| Compound | Symmetry | Case | Method | Result |
|---|---|---|---|---|
| NiPt2Fe | P4/mmm | +0.75% equibiaxial strain in (001) | HISS | net magnetic moment 1.4 μB per atom |
| GaAg2ScS4 | C2 | C2 site ordering | PBEsol | volume 22 Å³ per atom |
| Li2CaAg2As2 | R-3m | - | PET-MAD-S 1.6 (machine-learned potential) | formation energy -0.7 eV per atom |
| AuIr3Y4 | P4/mmm | at 3 gigapascals | HSE06 | calculated band gap 0.0 eV |
| Mg4Au3Pb | R-3m | - | PBEsol | density of states within about 0.2 eV of the Fermi level 0.324 states/eV per atom; shear modulus (Hill average) 21.78 GPa; Young's modulus (Hill average) 59.35 GPa; elastic constant C11 121.8 GPa; elastic constant C12 59.40 GPa; elastic constant C13 52.16 GPa |
| RhW5 | P4/mmm | - | HSEsol | elastic constant C33 426.5 GPa; elastic constant C44 135.2 GPa; Poisson's ratio (Hill average) 0.352; longitudinal speed of sound in a polycrystal 5.064 km/s; transverse speed of sound in a polycrystal 2.417 km/s; elastic Debye temperature 326.2 K |
| BiAg3Se4 | C2/m | - | PET-OMAD-S (machine-learned potential) | formation energy -0.1 eV per atom |
| Pt5Sn2 | P4/mmm | -1% uniaxial strain along [110] | SG4 | volume 17 Å³ per atom |